Simulation summary

r²SCAN shifted to the HSE06 gap run on CLa2N2O4Si [P-1, no. 2] finished: n (λ = 589 nm, E at 34° to c) = 1.83, RI at 589 nm (vibration direction 47° from a) = 1.84, index of refraction at 41° to the b-axis for a wavelength of 589 nm = 2.13
DFT (r2SCAN) run on Au8MgSn2 [Immm, no. 71] finished: density of states at the Fermi level with spin-orbit coupling = 0.29 per eV per atom
r²SCAN+U run on O4TaV [P2/c, no. 13] finished: elastic stiffness constant C44 = 86.5 GPa, elastic stiffness constant C55 = 117 GPa, elastic stiffness constant C66 = 93.0 GPa, elastic stiffness constant C15 = -3.8 GPa, elastic stiffness constant C25 = -13.0 GPa, elastic stiffness constant C35 = -34.3 GPa
DFT (r2SCAN) run on NbPt [Pmma, no. 51] finished: incompressibility K = 227 GPa
r²SCAN+rVV10 run on La2S2Se [Immm, no. 71] finished: electron effective mass mn* (density of states) = 0.88 m0, Nc at room temperature = 2.1e+19 cm⁻³, gap to the next-higher conduction band = 0.86 eV, valence-band hole effective mass = 0.83 m0, mh* (DOS) = 1.8 m0, effective density of states for holes at room temperature = 6e+19 cm⁻³
r²SCAN+rVV10 run on Ba2CrS4 [Pnma, no. 62] finished: calculated smallest direct band-gap energy Eg,dir = 0.64 eV
DFT (r2SCAN) run on Al3CuLa3Sn2 [P-62m, no. 189] finished: volume-specific absorption cross-section σ_abs/V of a small sphere in H₂O (400–700 nm) = 13 μm²/μm³, volume-specific absorption cross-section σ_abs/V of a small sphere in H₂O (700–1350 nm) = 3.6 μm²/μm³
DFT (r2SCAN) run on PdPt2Zn [Cmmm, no. 65] finished: calculated Eg^SOC = 0.00 eV
DFT (r2SCAN) run on CHfZr [P3m1, no. 156] finished: L* = 66, a* = 13, color parameter b* = 0.00, CIE 1976 a,b chroma = 13
r²SCAN+rVV10 run on AsBiY2 [P6_3/mmc, no. 194] finished: density of states at the Fermi level with spin-orbit coupling = 0.20 per eV per atom
DFT (r2SCAN) run on Ba2CuPtZn6 [R-3m, no. 166] finished: Cu–Zn nearest-neighbor distance = 2.46 Å, Pt–Zn nearest-neighbor distance = 2.49 Å, Ba–Zn nearest-neighbor distance = 3.44 Å
DFT (r2SCAN) run on LaMg3Sn2 [C2/m, no. 12] finished: elastic stiffness constant C11 = 66.4 GPa, elastic stiffness constant C12 = 36.2 GPa, elastic stiffness constant C13 = 37.3 GPa, elastic stiffness constant C22 = 95.2 GPa, elastic stiffness constant C23 = 34.6 GPa, elastic stiffness constant C33 = 76.1 GPa
DFT (r2SCAN) run on As3Co4In [Imm2, no. 44] finished: ωp = 2.38 eV, root-mean-square Fermi velocity = 2.97 ×10⁵ m/s, ρ0 × λ = 27.4 ×10⁻¹⁶ Ω m², lowest free-carrier plasma energy = 1.67 eV, Drude plasma energy (maximum over directions) = 3.22 eV, ρλ product along the best axis = 13.9 ×10⁻¹⁶ Ω m²
DFT (r2SCAN) run on Cs2O4PmTb [P2/m, no. 10] finished: volume = 19.3 Å3/atom
DFT (r2SCAN) run on ordered LaNi2Sb1.5As0.5 [P-4m2, no. 115] finished: average net Bader charge per La atom = 1.55 e, average net Bader charge per Ni atom = -0.34 e, average net Bader charge per Sb atom = -0.39 e, average net Bader charge per As atom = -0.57 e
DFT (r2SCAN) run on IrO6Sr2Yb [P2_1/c, no. 14] finished: heat of formation = -2.52 eV atom⁻¹